Simulation summary

With HSE06 hybrid DFT, we obtain for the ordered ZnTe0.2Se0.8(1110) surface [I-4m2, no. 119] (top layer Zn5TeSe4, then Zn5TeSe4, from the bulk band edges) an ionization potential of 6.0 eV.

With r2SCAN+rVV10, we obtain for the (10-11) surface of Cu3NbTe3Se [R3m] (ending in half a plane of Cu over Te, from the bulk band edges) an ionization potential of 4.5 eV.

With HSE06 hybrid DFT, we obtain for the (110) surface of Bi3InMo2O12 [C2/c] (ending in O over O, Mo, half a plane of O, O, O, Bi and Bi, from the bulk band edges) an ionization potential of 8.9 eV.

Calculations on the Bi2MgO4(31-2) surface [C2/m, no. 12] (top layer Bi, then O, from the bulk band edges) with HSE06 hybrid DFT yield an ionization potential of 5.9 eV.

Calculations on the CaHfIn2O6(10-14) surface [R3, no. 146] (top layer O, then O and O, from the bulk band edges) with HSE06 hybrid DFT yield an ionization potential of 8.0 eV.

With r2SCAN meta-GGA, we obtain for the (010) face of magnesium perchlorate (Mg(ClO4)2) [P2_1/c, no. 14] (top layer O, then Cl and O, from the bulk band edges) an ionization potential of 10.0 eV.

Calculations on the (01-12) face of YAB (yttrium aluminum borate) (top layer O, then AlBO (out of YAlB2O2), O and O, from the bulk band edges) with HSE06 hybrid DFT yield an ionization potential of 8.6 eV.

Calculations on the (10-11) surface of ScCrN2 [R-3m] (ending in half a plane of Sc over N, from the bulk band edges) with r2SCAN meta-GGA yield an ionization potential of 2.1 eV.

Calculations on the Cl5Cs2Dy(001) surface [Pnma, no. 62] (top layer Cs, then Cl and 2 Cl, from the bulk band edges) with r2SCAN+rVV10 (remark: 4f levels left out) yield an ionization potential of 6.6 eV.

Calculations on the (10-10) face of barium zinc niobate (Ba3ZnNb2O9) [P-3m1, no. 164] (top layer half a layer of BaZnO, then 2 O, from the bulk band edges) with HSE06 hybrid DFT yield an ionization potential of 5.9 eV.

Calculations on the CdGe2P4Zn(110) surface [I-4, no. 82] (top layer P, then ZnGe, from the bulk band edges) with HSE06 hybrid DFT yield an ionization potential of 5.8 eV.

With r2SCAN meta-GGA, we obtain for the body-centered cubic silver(I) phosphate(211) surface (top layer 2 O, then Ag, from the bulk band edges) an ionization potential of 6.4 eV.

Calculations on the CrPSSe3(111) surface [C2/m, no. 12] (top layer Se, then CrS, from the bulk band edges) with r2SCAN+rVV10 yield an ionization potential of 5.5 eV.

Calculations on the (001) surface of LiDyP4O12 [C2/c] (ending in O over 2 O, from the bulk band edges) with HSE06 hybrid DFT (remark: 4f levels left out) yield an ionization potential of 9.1 eV.

With r2SCAN meta-GGA, we obtain for the NiS8V4(20-1) surface [C2/m, no. 12] (top layer S, then 2 S, S and 3 V, from the bulk band edges) an ionization potential of 6.1 eV.

With HSE06 hybrid DFT, we obtain for the AsBe2P3Sn2(100) surface [C2, no. 5] (top layer half a layer of P, then BeSn, from the bulk band edges) an ionization potential of 5.6 eV.